Simulation summary

gas-phase dissociative electron attachment e⁻ + iPrCpH → C5H5⁻ (SMILES [C]1=CC=CC1) + iPr, parent molecule: 1-isopropylcyclopentadiene
functional: B2GP-PLYP-D3(BJ)//ωB97X-D3(BJ)
remark: not checked against measurements
0 K thermochemical limit for the reaction: 3.22 eV

amorphous SiO₂ with 4.1 OH/nm², reaction O-H* + Ru(tmm)(CO)3 → O-Ru(CO)3(tmm·H)* (Ru(tmm)(CO)3 = tricarbonyl(trimethylenemethane)ruthenium) at a full inhibitor layer of benzotriazole (bound by benzotriazole + OH* → C6H4N3* + H2O; 2.1 per nm²), 1.45 nm² cell, gas at 10 Pa
functional: transition-state theory on ωB97M-V//r2SCAN+rVV10
remark: not checked against measurements; one patch of a glass that a learned potential made; the product can fall back, so it assumes a further step that takes 1 s; the slab has a lower form; with estimated vibrations
log10 of the net rate per site in s⁻¹ at 150 °C, ignoring competing reactions: -8.3
log10 of the net rate per site in s⁻¹ at 250 °C, ignoring competing reactions: -7.1
log10 of the net rate per site in s⁻¹ at 350 °C, ignoring competing reactions: -7.5

a shorted capacitor of wurtzite Al0.67Sc0.33N (0001) on Ti-ended TiN(111) and under Al(111), 8 cation planes thick, ordered alloy with zigzag chains of the rarer cation, rock-salt TiN and fcc Al strained to fit the film, abrupt single-domain model, polarized toward the top interface
functional: PBEsol on r2SCAN+rVV10 geometries
remark: the same calculation in HSE06 missed its lab check; the bottom electrode is strained by up to 5.6%
φBn at the interface where P points from the electrode into the film: 0.46 eV
φBn at the interface where P points from the film into the electrode: 0.83 eV
hole SBH at the interface on the tail side of the polarization vector: 2.37 eV
p-type Schottky barrier with polarisation pointing towards the interface: 1.99 eV

bixbyite In₂O₃, Fe incorporated on the In sublattice (FeIn), on the In site with 6 O neighbours at a mean 2.18 Å, net spin 3 μB at charge +2 and 4 μB at charge +1, in a metastable form at charge +1
functional: r²SCAN
remark: a lower electronic state was found; the host also self-traps holes; such barriers missed their lab check, and real ones can be far lower
ΔEb for hole capture, q = +1 (classical, from potential energy curves along the configuration coordinate): 0.06 eV

clean (010) face of orthorhombic NiSi (Pnma, shortest axis b), surface Ni atom (bonded to 4 Si, and to O of the adsorbate; 0.1 Å above the adsorbate-free surface's top heavy atom) beside intact adsorbed CF3COOH, coverage 0.89 per nm²
functional: r2SCAN+rVV10
remark: the thin slab distorts; the surface is metastable, as it has a lower form; at best metastable, as a reacted form is lower
smallest bonded Ni–Si distance: 2.20 Å
largest bonded Ni–Si distance: 2.33 Å
Ni–O(ads) bond length: 2.12 Å

the Σ3 (77-5)/(-1 -1 11)[1-10] asymmetric tilt grain boundary in fcc Rh
functional: r²SCAN
nearest-neighbor Rh-Rh distance (shortest): 2.55 Å

the reaction SiCl2* → SiCl* + Cl* on Si-terminated tetragonal MoSi2(112)
functional: rev-vdW-DF2
remark: not checked against measurements; the surface itself rearranges
reaction energy with each species adsorbed separately: -0.26 eV

amorphous In-Ga-Zn-O (In:Ga:Zn = 1:3:6), In atom (neighbours O at 2.03, 2.17, 2.26 and 2.32 Å; H at 1.76 Å; nearest metal Zn at 3.38 Å; 1.76 Å from the defect) at an O vacancy holding one H (charge -1; as H on metal; the missing O was bonded to 2 In, 1 Ga and 1 Zn; nearest metals In at 2.0 Å, Zn at 2.0 Å, Ga at 2.5 Å, In at 2.6 Å and Zn at 3.1 Å)
functional: LAK on r2SCAN geometries
remark: such values missed their lab check, which had only other elements; a learned potential made the glass; the structure isn't a minimum in HSE06; metals trap two of the electrons, and in HSE06 such forms are almost never as stable as charge +1; includes a lasting rearrangement of the glass
¹¹⁵In C_Q: -412 MHz
EFG asymmetry parameter η: 0.36

amorphous InGaZnO4 of low density (4.75 g/cm³), O atom (bonded to 1 In and 2 Zn at 1.90 to 2.08 Å), defect-free, quenched sample 3
functional: r2SCAN with semicore states
remark: such values missed their lab check; a learned potential made the glass
¹⁷O quadrupolar coupling constant C_Q: 3.95 MHz

Pbca ZrO₂ doped with 3.12% Ge on the cation sublattice plus 1.56% uncompensated vacancies on the O sublattice, stress-free, one quasi-random Zr31GeO63 cell
functional: LDA
remark: not checked against measurements
minimum pseudocubic lattice parameter: 4.982 Å
middle pseudocubic lattice parameter: 5.045 Å
largest of the three pseudocubic cell lengths: 5.216 Å

gaseous TaO2, name: tantalum dioxide
functional: ωB97M-V without VV10//ωB97X-D3(BJ)
permanent dipole moment: 5.62 D

Sr- and Ta-codoped o-ZrO₂ (Pca2₁), Sr at 3.12% and Ta at 6.25% of the cation sublattice, stress-free, one quasi-random Zr29Ta2SrO64 cell
functional: r2SCAN+rVV10
remark: not checked against measurements
ε∞ (mean): 5.07